Simulation summary

transition-state theory on r²SCAN+rVV10 run on beta-Si₃N₄ (0001) with 6.0 OH and 6.0 NH groups per nm², (dimethylamino)trimethylsilane adsorbed, 1.50 nm² of surface per supercell (remark: not checked against measurements; the slab has a lower form) finished: Arrhenius activation energy of molecular desorption (250 °C) = 0.87 eV, log10 of the prefactor of molecular desorption in s⁻¹ (250 °C) = 17.7, log10 of the rate constant of molecular desorption in s⁻¹ (150 °C) = 7.4, log10 of the rate constant of molecular desorption in s⁻¹ (250 °C) = 9.4, log10 of the rate constant of molecular desorption in s⁻¹ (350 °C) = 10.7, log10 of the rate constant of molecular desorption in s⁻¹ (450 °C) = 11.6
transition-state theory on r²SCAN+rVV10 run on a-SiO₂ with an OH site density of 4.1 sites/nm², diethyl sulfide adsorbed, 1.45 nm² of surface per supercell (remark: not checked against measurements; one patch of a glass that a learned potential made; the slab has a lower form) finished: Arrhenius activation energy of molecular desorption (250 °C) = 0.85 eV, log10 of the prefactor of molecular desorption in s⁻¹ (250 °C) = 16.0, log10 of the rate constant of molecular desorption in s⁻¹ (150 °C) = 5.8, log10 of the rate constant of molecular desorption in s⁻¹ (250 °C) = 7.8, log10 of the rate constant of molecular desorption in s⁻¹ (350 °C) = 9.1, log10 of the rate constant of molecular desorption in s⁻¹ (450 °C) = 10.0
transition-state theory on r²SCAN+rVV10 run on bare W(110) surface, bis(ethylcyclopentadienyl)ruthenium adsorbed, 1.13 nm² of surface per supercell (remark: crowded by its periodic images; the adsorbed molecule has a nearly broken bond) finished: Arrhenius activation energy of molecular desorption (250 °C) = 4.53 eV, log10 of the prefactor of molecular desorption in s⁻¹ (250 °C) = 18.9, log10 of the rate constant of molecular desorption in s⁻¹ (150 °C) = -35.0, log10 of the rate constant of molecular desorption in s⁻¹ (250 °C) = -24.7, log10 of the rate constant of molecular desorption in s⁻¹ (350 °C) = -17.7, log10 of the rate constant of molecular desorption in s⁻¹ (450 °C) = -12.7
transition-state theory on HSE06-D3(BJ)//r²SCAN+rVV10 run on amorphous HfO2 with 6.7 OH per nm², butanal adsorbed, 1.19 nm² cell (remark: not checked against measurements; one patch of a glass that a learned potential made) finished: Arrhenius activation energy of molecular desorption (250 °C) = 1.12 eV, log10 of the rate constant of molecular desorption in s⁻¹ (150 °C) = 4.5, log10 of the rate constant of molecular desorption in s⁻¹ (250 °C) = 7.0, log10 of the rate constant of molecular desorption in s⁻¹ (350 °C) = 8.7, log10 of the rate constant of molecular desorption in s⁻¹ (450 °C) = 9.9
transition-state theory on r²SCAN+rVV10 run on bare Mo(110) surface, MoCl5 adsorbed on a full inhibitor layer of phenol (bound by phenol → C6H5O* + ½ H2; 2.6 per nm²), less one molecule per cell,, 1.54 nm² of surface per supercell (remark: not checked against measurements; with estimated vibrations) finished: Arrhenius activation energy of molecular desorption (400 °C) = 6.18 eV, log10 of the prefactor of molecular desorption in s⁻¹ (400 °C) = 18.1, log10 of the rate constant of molecular desorption in s⁻¹ (250 °C) = -41.5, log10 of the rate constant of molecular desorption in s⁻¹ (400 °C) = -28.2, log10 of the rate constant of molecular desorption in s⁻¹ (550 °C) = -19.8
transition-state theory on r²SCAN+rVV10 run on bare Ru(0001) surface, MoCl5 adsorbed on a full inhibitor layer of acetic acid (bound by AcOH → C2H3O2* + ½ H2; 7.6 per nm²), 1.57 nm² of surface per supercell (remark: not checked against measurements; each molecule is taken to wait as the bound ion; the adsorbed precursor is ionized, so this holds only at about one per cell; with estimated vibrations) finished: Arrhenius activation energy of molecular desorption (400 °C) = 1.52 eV, log10 of the prefactor of molecular desorption in s⁻¹ (400 °C) = 16.8, log10 of the rate constant of molecular desorption in s⁻¹ (250 °C) = 2.2, log10 of the rate constant of molecular desorption in s⁻¹ (400 °C) = 5.5, log10 of the rate constant of molecular desorption in s⁻¹ (550 °C) = 7.6
transition-state theory on r²SCAN+rVV10 run on a-Al₂O₃ with an OH site density of 7.2 sites/nm², MoCl5 adsorbed on a full inhibitor layer of aniline (bound by aniline + OH* → C6H6N* + H2O; 4.5 per nm²), 1.11 nm² of surface per supercell (remark: not checked against measurements; one patch of a glass that a learned potential made; the slab has a lower form; with estimated vibrations) finished: Arrhenius activation energy of molecular desorption (400 °C) = 0.50 eV, log10 of the prefactor of molecular desorption in s⁻¹ (400 °C) = 16.5, log10 of the rate constant of molecular desorption in s⁻¹ (250 °C) = 11.7, log10 of the rate constant of molecular desorption in s⁻¹ (400 °C) = 12.8
transition-state theory on r²SCAN+rVV10 run on bare TiN(100) slab, MoCl5 adsorbed on a full inhibitor layer of benzenethiol (bound by PhSH → C6H5S* + ½ H2; 2.8 per nm²), less one molecule per cell,, 1.78 nm² of surface per supercell (remark: not checked against measurements; the inhibitors move aside, over an unknown barrier; with estimated vibrations) finished: Arrhenius activation energy of molecular desorption (400 °C) = 5.34 eV, log10 of the prefactor of molecular desorption in s⁻¹ (400 °C) = 19.3, log10 of the rate constant of molecular desorption in s⁻¹ (250 °C) = -32.2, log10 of the rate constant of molecular desorption in s⁻¹ (400 °C) = -20.7, log10 of the rate constant of molecular desorption in s⁻¹ (550 °C) = -13.4